First-principles data

Within LAK, La_Hf in the TiN(001)/m-HfO₂(010)/TiN(001) stack with 3.7 excess O per nm² (interface 1, 2.8 Å from the electrode's outer plane, site bound to 6 O, 9.4×10¹³ /cm²) (remark: one site in one model; only its sign was checked against measurements) is found to have a shift of the electron barrier (positive if the effective work function rises) of 0.27 eV.

the electron-induced ion-pair dissociation of gaseous AuCl(NH₃) into NH₃⁺ and AuCl⁻ was studied in CCSD(T)//ωB97X-D3(BJ) (remark: not checked against measurements), where its thermochemical threshold energy at 0 K equals 9.99 eV.

Within r2SCAN + SOC + Boltzmann transport with a constant mean free path, Hf₂Al₃ in Fdd2, no. 43 (crystal structure from r2SCAN, cell edges c, a, b in order of increasing length) (remark: the same calculation in r2SCAN missed its lab check) is found to have an ordinary weak-field Hall coefficient at 295 K (negative if electron-like) (field along a) of 4.53 ×10⁻¹⁰ m³/C, an ordinary weak-field Hall coefficient at 295 K (negative if electron-like) (field along b) of 3.01 ×10⁻¹⁰ m³/C, an ordinary weak-field Hall coefficient at 295 K (negative if electron-like) (field along c) of 5.85 ×10⁻¹⁰ m³/C and an ordinary weak-field Hall coefficient at 295 K (negative if electron-like) (averaged over directions) of 4.46 ×10⁻¹⁰ m³/C.

Mo(CH₃C(CH₂)(CH₃)N)* → Mo* + CH₃C(CH₂)(CH₃)N* on Mo(321) was studied in harmonic transition-state theory on optB88-vdW//rev-vdW-DF2 (remark: the same calculation in rev-vdW-DF2 missed its lab check on barriers; an earlier saddle may be higher), where its log10 of the forward rate constant in s⁻¹ (200 °C) equals 5.7, its log10 of the forward rate constant in s⁻¹ (300 °C) equals 7.1, its log10 of the forward rate constant in s⁻¹ (400 °C) equals 8.1 and its log10 of the backward rate constant in s⁻¹ (300 °C, per site at unit coverages) equals 5.5.

The band of the Si-O stretch of O bonded to Hf and Si (mixed with the Hf-O stretch of O bonded to Hf and Si; one mode per cell) at the reacting site after the step Hf-O-H* + HfCl4 → Hf-O-HfCl3* + HCl (earlier: HfCl4 binds at O-H and loses Cl as HCl, then H2O replaces the grafted group's Cl with OH, releasing HCl (three times)) on α-cristobalite SiO₂(101) with a single-silanol density of 4.9 nm⁻² (1.6 nm² per periodic cell) was studied in DFT (PBEsol) (remark: not checked against measurements; the product may have lower forms), where its infrared intensity (per cell, field normal to the surface) equals 180 km/mol.

a rearranged variant of OH/a-Al₂O₃ after 1.8 Br-for-OH substitutions per nm² (1.11 nm² slab cell) was studied in r2SCAN+rVV10 (remark: a rebuilt layer, which a real surface needn't reach; from a provisional projection; one patch of a glass that a learned potential made), where its mean Br-Al ICOHP (added Br bonded to 1 Al) equals -6.43 eV and its mean Br-Al bond order ICOBI (added Br bonded to 1 Al) equals 0.81.

Tungsten in an interstitial position (Wᵢ) in 3C-SiC was studied in r2SCAN with HSE06 band edges (remark: a lower state may be missing; spin-orbit coupling matters here, and is left out; less sure for a partly filled d or f shell; an unsure finite-size correction), where its transition level above valence band (+4/+3) equals 0.40 eV, its transition level below conduction band (+4/+3) equals 1.83 eV, its transition level above valence band (+3/+2) equals 0.78 eV and its transition level below conduction band (+3/+2) equals 1.45 eV.

Within r2SCAN+rVV10, Al:HfO₂ in the non-polar Pbcn phase, with Al on 6.25% of cation sites and compensating V_O on 1.56% of O sites (lattice-matched to the polar phase's (111) plane under +3% biaxial strain, own minimum-energy orientation, cation disorder from a single Hf₃₀Al₂O₆₃ SQS) is found to have an effective coordination number of Al of 5.4, a mean bond length of Al of 1.913 Å, an effective coordination number of Hf of 5.8, a mean bond length of Hf of 2.086 Å, an effective coordination number of O of 2.9 and a mean bond length of O of 2.073 Å.

an unsupported (110) thin film of polar orthorhombic HfO₂ (space group Pmn21) with a thickness of 3 metal-atom layers (orientation given in the axes of a 3.4 × 5.1 × 3.8 Å cell, both faces clean) was studied in r2SCAN+rVV10 (remark: the same calculation in HSE06 missed its lab check; the k-mesh can miss a band edge), where its ionisation energy (from the bulk band edge, mean of both faces) equals 7.15 eV.

Within DD-RSH-CAM, Bi on Al's site in InAl7N8 in Cm (an ordered alloy, on the 2a site with 4 N neighbours at a mean 1.91 Å) (remark: spin-orbit coupling matters here, and is left out) is found to have a transition level above valence band (+2/+1) of 2.18 eV, a transition level below conduction band (+2/+1) of 3.05 eV, a transition level above valence band (+1/0) of 2.87 eV and a transition level below conduction band (+1/0) of 2.36 eV.

Within rev-vdW-DF2//r2SCAN+rVV10, a neutral Ga atom on Si's site in clean Si(111)-(2×2) with adatoms (in-plane supercell area 1.54 nm²) (remark: r2SCAN+rVV10 missed its lab check; the reference has a trapped carrier, so it depends on that one's depth) is found to have a segregation energy from the sixth atomic layer to an adatom's place (negative if favourable) of -1.08 eV, a segregation energy from the sixth atomic layer to the top atomic layer (a site that bears an adatom) (negative if favourable) of -0.64 eV, a segregation energy from the sixth atomic layer to the top atomic layer (a threefold site) (negative if favourable) of -0.62 eV, a segregation energy from the sixth atomic layer to the second atomic layer (negative if favourable) of -0.36 eV and a segregation energy from the sixth atomic layer to the third atomic layer (negative if favourable) of -0.29 eV.

the gas-phase reaction Bi(OiPr)3 → Bi(OiPr)2 + OiPr was studied in PBE0-D3(BJ) (remark: not checked against measurements), where its bond dissociation enthalpy at 298 K equals 265.6 kJ/mol and its reaction entropy at 298 K and 1 bar equals 205 J/(mol K).

Within r2SCAN+rVV10, N_Se in free-standing monolayer InSe is found to have a most stable charge with Fermi level in mid gap of 0.00 e.

A substitutional beryllium impurity at the indium site (Be_In) in ZnInGaO₄ in R3m, no. 160 (ordered model, q = -1, Be relaxed off-site, without phonon–carrier scattering, n_def = 1×10²⁰ cm⁻³) was studied in PBEsol (partly with r2SCAN force constants) + T-matrix and Boltzmann transport (remark: the same calculation in r2SCAN missed its lab check on dopants that give free carriers; the defect's scattering is probably a little low; the real, disordered material conducts heat much less well), where its mean phonon-defect scattering rate (0.5 THz) equals 0.036 ns⁻¹, its mean phonon-defect scattering rate (1 THz) equals 0.55 ns⁻¹, its mean phonon-defect scattering rate (1.5 THz) equals 2.8 ns⁻¹, its mean phonon-defect scattering rate (2 THz) equals 7.8 ns⁻¹, its mean phonon-defect scattering rate (3 THz) equals 51 ns⁻¹ and its mean phonon-defect scattering rate (4 THz) equals 95 ns⁻¹.

Within r2SCAN + dilute-defect thermodynamics, Cu on Al's site in Cu3Al in Pmmn (with the a axis shorter than b) (remark: not checked against measurements) is found to have an effective (Arrhenius) formation energy at 300 °C (stoichiometric crystal) of 0.37 eV, an effective (Arrhenius) formation energy at 300 °C (0.2 at.% excess Al) of 0.72 eV and an effective (Arrhenius) formation energy at 300 °C (0.2 at.% excess Cu) of 0.02 eV.

Within HSE06 hybrid DFT, an oxygen–titanium divacancy (Vac_O–Vac_Ti) in anatase TiO₂ (Q = -1, S = 1/2, point group ~Cs) (remark: this charge is never the stable one) is found to have a net spin on all the O atoms of 1.06 electrons and a net spin on all the Ti atoms of -0.06 electrons.

Er-substituted AlN in the zinc blende structure, with an Er cation site fraction of 8.33% (cell and ions relaxed to zero stress, single Al₄₄Er₄N₄₈ SQS cell) was studied in DFT-LDA (remark: not checked against measurements), where its lattice constant a equals 4.407 Å.

Within PBEsol + Boltzmann transport, Mo-terminated A15 Mo3Al(100) with a flat, clean surface ((1×1) slab) (remark: the same calculation in r2SCAN missed its lab check on pure metals) is found to have a diffuseness 1 - p of electron scattering (share of drift momentum lost, 0 if specular) of 0.038, an added resistivity times thickness per surface of a thick film (averaged over current directions) of 1.34 μΩ cm nm, an added resistivity times thickness per surface of a thick film (current along the less resistive of two perpendicular surface axes) of 0.96 μΩ cm nm, an added resistivity times thickness per surface of a thick film (current along the more resistive of two perpendicular surface axes) of 1.72 μΩ cm nm, a diffuseness 1 - p of electron scattering (share of drift momentum lost, 0 if specular) (before relaxation) of 0.038 and an added resistivity times thickness per surface of a thick film (if it were fully diffuse) of 35.11 μΩ cm nm.

Li on W's site in 2H-WSe2 in P63/mmc was studied in DD-RSH-CAM (remark: a lower state may be missing), where its transition level above valence band (0/-1) equals 0.50 eV, its transition level below conduction band (0/-1) equals 1.01 eV, its transition level above valence band (-1/-2) equals 0.95 eV and its transition level below conduction band (-1/-2) equals 0.56 eV.

Within r2SCAN+rVV10, ilmenite-type SrTiO3 (stress-free, space group R-3) (remark: not checked against measurements; the ilmenite-type cell's phonons weren't tested) is found to have a shortest lattice constant of 5.365 Å, a middle lattice constant of 5.365 Å, a longest lattice constant of 15.758 Å, a volume per formula unit of 65.46 Å³ and a largest displacement from an ideal site of 0.20 Å.

H⁻ production by DEA to gas-phase InHF with InF as the neutral fragment was studied in ωB97M-V//ωB97X-D3(BJ) (remark: not checked against measurements), where its thermochemical threshold energy at 0 K equals -0.05 eV.

Within r2SCAN meta-GGA, a Ga atom (bonded to 5 O; 3.93 Å from the defect) at an O vacancy (charge +2; the missing O was bonded to 4 In; nearest metals In at 2.4 Å, In at 2.6 Å, In at 2.6 Å, In at 2.7 Å and Ga at 3.8 Å) in amorphous indium gallium zinc oxide with an atomic ratio of In:Ga:Zn = 3:2:1 (remark: not checked against measurements; a learned potential made the glass; without the cell's charged background, about 0.2 eV higher per unit of positive charge; with the core hole its sign may differ) is found to have an initial-state Ga 1s binding-energy shift (relative to its element's mean in the defect-free film) of -0.11 eV and an initial-state Ga 1s binding-energy shift (relative to the same atom without the defect) of -0.02 eV.

Within optB88-vdW//rev-vdW-DF2, the adsorption system BHOC(CF₃)(CHC(CF₃)(O)) on rhodium (211) (remark: the same calculation in rev-vdW-DF2 missed its lab check; some starts fell apart, so it may be short-lived) is found to have a formation energy (against BH3(g), H2O(g), CH4(g), HF(g) and H2(g)) of 5.44 eV.

An O atom (bonded to 3 In and 1 Zn; 3.13 Å from the defect) at interstitial H (charge -1; as a hydroxyl; nearest metals In at 2.3 Å, Zn at 2.4 Å, In at 2.6 Å, In at 2.7 Å and In at 3.4 Å) in amorphous In-Ga-Zn oxide (In:Ga:Zn = 4:1:1) was studied in LAK on r2SCAN geometries (remark: such values missed their lab check; a learned potential made the glass; it may ionize in a larger cell; metals trap two of the electrons, and in HSE06 such forms are almost never as stable as charge +1; includes a lasting rearrangement of the glass), where its quadrupole coupling C_Q of ¹⁷O equals 3.23 MHz.

B2 LaMg in Pm-3m, no. 221 was studied in r2SCAN meta-GGA, where its lattice constant a equals 3.981 Å. As measured, it has a = 3.96 Å (CsCl type, 298 K).

an isolated system of one neutral cadmium atom and one neutral lanthanum atom (lowest-lying state found, classical elastic scattering, repulsive part of the interaction, vs. relative kinetic energy) was studied in scalar-relativistic PBE0 (remark: not checked against measurements), where its momentum-transfer cross section (at 100 eV) equals 5.61 Å², its momentum-transfer cross section (at 300 eV) equals 3.58 Å², its momentum-transfer cross section (at 1000 eV) equals 2.06 Å² and its momentum-transfer cross section (at 3000 eV) equals 1.11 Å².

Within rev-vdW-DF2, SiH₃Cl* decomposition to SiH₂Cl* + H* on the Si termination of C49-TiSi₂(021) in the a < c < b cell setting (remark: this method missed its lab check; the saddle has no imaginary mode on a rigid slab) is found to have an activation barrier from the adsorbed reactant of 0.14 eV and an energy of the transition state relative to the gas-phase reactant of -0.27 eV.

Within DFT-LDA, polar Pca2₁ ZrO₂ containing Lu on 18.8% of cation sites together with compensating O-site vacancies on 4.69% of O sites (cell and ions relaxed to zero stress, single Zr₂₆Lu₆O₆₁ SQS cell) (remark: not checked against measurements; the polar phase is strongly distorted) is found to have a mean optical permittivity of 5.25.

Within rev-vdW-DF2, MoCl₅/t-MoSi₂(112) (Si-terminated) (remark: some starts fell apart, so it may be short-lived) is found to have a shortest bond from adsorbate Mo to surface Si of 2.48 Å, a shortest bond from adsorbate Mo to surface Mo of 3.41 Å, a shortest bond from adsorbate Cl to surface Si of 2.17 Å and a longest Mo-Cl bond length within the adsorbate of 2.73 Å.

Within r2SCAN with HSE06 band edges, sodium in an interstitial position (Naᵢ) in m-ZrO₂ (remark: a lower state may be missing; a further charge may be stable) is found to have a highest stable charge of 1 e and a lowest stable charge of 0.00 e.

Within rev-vdW-DF2, loss of one H atom from adsorbed RuHCl(CO)₃ to the surface, forming RuCl(CO)₃* and H*, on Al-terminated RuAl(100) (remark: the barrier may be too low, as DFT didn't follow the whole path) is found to have a Ru-H distance in the transition state (breaking bond) of 2.64 Å, a magnitude of the transition state's imaginary frequency (rigid slab) of 33 cm-1, a net Bader charge on the adsorbate in the transition state of -2.63 e and a zero-point correction to the forward barrier of -0.06 eV.

Ni on Ti's site at the top of the slip by 1/2[1-10] on (110) in TiN in Fm-3m was studied in r2SCAN meta-GGA (remark: not checked against measurements; the reference site may not be converged; the guest's magnetic state differs between sites), where its segregation energy (on the site nearest the fault plane, negative if bound) equals -0.787 eV.